Calculated properties

1. HfZrN₂ (space group #187), Ta replacing Hf (Ta_Hf), 25% Ta: WC density of states within about 0.4 eV of the Fermi energy 0.294 states/eV per atom
2. Ta3Sn (space group P4/mmm), neutral Sn vacancy, 32-atom cell: rVV10 density of states within about 0.4 eV of the Fermi energy 0.736 states/eV per atom
3. Mn₂Au₃Al (space group #99), Cd replacing Au (Cd_Au) (next to 4 Al, 1 Au and 5 Mn), 1 in 12: r2SCAN+rVV10 density of states within about 0.4 eV of the Fermi energy 0.330 states/eV per atom, spin polarisation of the electronic states near the Fermi level -13.92 %, net spin magnetisation per cell 34.67 μB, maximum spin magnetic moment on a single atom 4.287 μB
4. Ba₂ZnSi₃ (space group #69), neutral Si vacancy (V_Si) (site 2 of 2), 24-atom cell: HISS density of states within about 0.4 eV of the Fermi energy 0.352 states/eV per atom
5. Pt₃In₂ (space group #194), Tl replacing In (Tl_In) (site 2 of 3), 1 in 16: r2SCAN meta-GGA (remark: doubtful) density of states within about 0.4 eV of the Fermi energy 0.206 states/eV per atom
6. TaW3N4 (space group Pmm2), neutral H interstitial, 32-atom cell: DFT (PBEsol) density of states within about 0.4 eV of the Fermi energy 0.413 states/eV per atom
7. Pd₃Se₄ (space group #166), neutral Se vacancy (V_Se) (site 2 of 2), 28-atom cell: rMS-RPBEl density of states within about 0.4 eV of the Fermi energy 0.351 states/eV per atom
8. Ca2Pd3Au (space group R-3m), neutral Ca-on-Au antisite, 24-atom cell: DFT (PBEsol) density of states within about 0.4 eV of the Fermi energy 0.420 states/eV per atom